Simulation summary

| Compound | Space group | Functional | Shear modulus (Hill average) [GPa] | Young's modulus (Hill average) [GPa] | Highest zone-centre vibration of the computed cell [cm⁻¹] | Energy of mixing from Rb2Ra2O3 and Rb2Ra2S3 in the C2/m structure [meV/atom] | Poisson's ratio (Hill average) | Longitudinal speed of sound in a polycrystal [km/s] |
|---|---|---|---|---|---|---|---|---|
| Ra₂Rb₂SO₂ | C2/m | DFT-PBEsol | 11.67 | 30.29 | 329.8 | -8.193 | 0.298 | 2.797 |